crystal & system & theory & remark & result \\
\hline
Cl-terminated Si(100)-(2×1) (one Cl per dimer atom) & surface Si atom (bonded to 2 Si, and to 2 O of the adsorbate; 1.1 Å below the adsorbate-free surface's top heavy atom) beside intact adsorbed RuO4, at a coverage of 0.85/nm² & r2SCAN ΔSCF on r2SCAN+rVV10 geometries & its lab check passed, but had no case like this; at best metastable, as a reacted form is lower; a bond of the surface opens & silicon 2p3/2 ionisation energy referred to the adsorbate-free surface's vacuum level after calibration against a single measured line 106.31 eV; Si 2p3/2 chemical shift referenced to the substrate's own Si 2p3/2 line 1.39 eV; Si 2p3/2 CLS in the initial-state approximation, relative to the substrate peak 0.85 eV; final-state (screening) contribution to the Si 2p3/2 binding energy shift from the substrate line 0.54 eV \\
amorphous SiO$_2$ after drying, with 1.4 free OH/nm² and exposed, strained Si centers & Si atom (in H6NSi2; bonded to 3 H and N; one of 2 alike) of reacted trisilylamine (split into H6NSi2 (on Si) and SiH3 (on O)), at a coverage of 0.69/nm² & HSE06 ΔSCF on r2SCAN+rVV10 geometries & its lab check passed, but had no case like this; one small patch, and a learned potential made the glass; the surface is metastable, as it has a lower form; other products may be lower & silicon 2p3/2 ionisation energy referred to the adsorbate-free surface's vacuum level after calibration against a single measured line 106.96 eV; Si 2p3/2 chemical shift referenced to the substrate's own Si 2p3/2 line -1.89 eV \\